{"compound": "N in place of one Si atom 5.4 Å below the Si-terminated C49-TiSi2(021) surface", "system": "axes a < c < b, N relaxes off the site", "method": "rev-vdW-DF2", "remark": "the real surface would probably be partly covered by its own adatoms", "height of N above the clean surface's top atoms [Å]": -5.68, "displacement of N from the lattice site [Å]": 1.94, "distance from N to the nearest Si [Å]": 1.85, "distance from N to the nearest Ti [Å]": 1.94, "Bader charge of N [e]": -1.87, "largest displacement of a host atom [Å]": 0.30}
{"compound": "single Na adatom on substrate-free graphene with a Stone-Wales defect", "method": "HSE06+rVV10 on r2SCAN+rVV10 geometries", "remark": "not checked against measurements", "barrier to pass through the sheet from where it lands [eV]": 9.07}
{"compound": "a-Al₂O₃ slab with 7.2 surface OH per nm²", "system": "reaction MoOF4 → MoOF3* + F* at a full inhibitor layer of acetic acid (bound by AcOH + OH* → C2H3O2* + H2O; 5.4 per nm²), less one molecule per cell,, 1.11 nm² cell", "method": "r2SCAN+rVV10", "remark": "one patch of a glass that a learned potential made; the reference layer relaxed to a lower form; the slab has a lower form", "Bader charge of the reacting Al atom at the transition state [e]": 2.59, "Bader charge of the reacting O atom at the transition state [e]": -1.45, "Bader charge of the reacting Mo atom at the transition state [e]": 2.94, "Bader charge of the reacting F atom at the transition state [e]": -0.91}
{"compound": "bare W(100)", "system": "one impact of a neutral 8 eV He atom, incident along the normal, on a line that passes 0.90 Å from W at the top and 1.31 Å from W 1.5 Å below the top, slab at 0 K, depths below the host's highest atom, negative above it", "method": "r2SCAN molecular dynamics", "remark": "one trajectory, not a mean", "gain in potential energy (at 92.9 fs) [eV]": 0.30}